When a Mg atom (bonded to 6 C, and to 2 O of the surface) of intact adsorbed MgCp2 on Mo(110), with half a layer of O in threefold hollows (2×1) (coverage 0.89 per nm²) is calculated with PBEsol ΔSCF on r2SCAN+rVV10 geometries (remark: not checked against measurements; partly dissociated, with a bond stretched by over 18%), the core-level Mg 2p3/2 binding-energy shift (relative to Mg bonded to 10 C in gaseous MgCp2, after adding the adsorbate-free surface's work function) is -0.87 eV. When a surface Mg atom (bonded to 5 O, and to N of the adsorbate; 1.1 Å below the adsorbate-free surface's top heavy atom; one of 3 alike) beside the adsorbed product of the step OH* + aniline → NHPh* + H2O on hydroxylated (111) surface of MgO with a bridging OH coverage of 13.1 nm⁻² (areal coverage of 1.09 per square nanometer) is calculated with PBEsol ΔSCF on r2SCAN+rVV10 geometries (remark: the product may have lower forms), the core-level Mg 2p3/2 binding-energy shift (relative to the substrate's own line) is 0.10 eV. When a Mg atom (in C5H5Mg; bonded to 5 C, and to 3 Cu of the surface) of reacted MgCp2 (split into C5H5Mg (on Cu) and C5H5 (on Cu)) on bare Cu(111) (coverage 1.14 per nm²) is calculated with RPBE ΔSCF on r2SCAN+rVV10 geometries (remark: not checked against measurements; other products may be lower), the core-level Mg 2p3/2 binding-energy shift (relative to Mg bonded to 10 C in gaseous MgCp2, after adding the adsorbate-free surface's work function) is -1.99 eV. When a Mg atom (bonded to 2 C, and to 4 O of the surface) of intact adsorbed MgCp2 on amorphous Al2O3 bearing 7.2 OH groups per square nanometer (areal coverage of 0.90 per square nanometer) is calculated with HSE06 ΔSCF on r2SCAN+rVV10 geometries (remark: not checked against measurements; one small patch, and a learned potential made the glass; the surface is metastable, as it has a lower form; partly dissociated, with a bond stretched by over 18%; a bond of the surface opens), the core-level Mg 2p3/2 binding-energy shift (relative to Mg bonded to 10 C in gaseous MgCp2) is -1.05 eV. When a Mg atom (bonded to 5 C, and to 2 Ni and Al of the surface) of intact adsorbed MgCp2 on clean (110)-oriented NiAl surface (areal coverage of 1.08 per square nanometer) is calculated with RPBE ΔSCF on r2SCAN+rVV10 geometries (remark: not checked against measurements; partly dissociated, with a bond stretched by over 18%), the core-level Mg 2p3/2 binding-energy shift (relative to Mg bonded to 10 C in gaseous MgCp2, after adding the adsorbate-free surface's work function) is -1.54 eV. We ran r2SCAN ΔSCF on r2SCAN+rVV10 geometries on a Mg atom (bonded to 6 C, and to O of the surface) of intact adsorbed MgCp2 on O-precovered Ru(0001) (0.25 ML, hcp sites, 2×2) (areal coverage of 0.99 per square nanometer) (remark: not checked against measurements; partly dissociated, with a bond stretched by over 18%) and found that its core-level Mg 2p3/2 binding-energy shift (relative to Mg bonded to 10 C in gaseous MgCp2, after adding the adsorbate-free surface's work function) is -0.80 eV, its initial-state part of the Mg 2p3/2 shift (relative to Mg bonded to 10 C in gaseous MgCp2, after adding the adsorbate-free surface's work function) is 1.34 eV and its final-state (screening) part of the Mg 2p3/2 shift (relative to Mg bonded to 10 C in gaseous MgCp2, after adding the adsorbate-free surface's work function) is -2.14 eV. When a Mg atom (bonded to 4 C, and to 2 Si of the surface) of intact adsorbed MgCp2 on bare Si(100) p(2×2) surface with tilted dimers (areal coverage of 0.85 per square nanometer) is calculated with r2SCAN ΔSCF on r2SCAN+rVV10 geometries (remark: not checked against measurements; partly dissociated, with a bond stretched by over 18%), the core-level Mg 2p3/2 binding-energy shift (relative to Mg bonded to 10 C in gaseous MgCp2) is -0.53 eV, the initial-state part of the Mg 2p3/2 shift (relative to Mg bonded to 10 C in gaseous MgCp2) is 1.97 eV and the final-state (screening) part of the Mg 2p3/2 shift (relative to Mg bonded to 10 C in gaseous MgCp2) is -2.50 eV.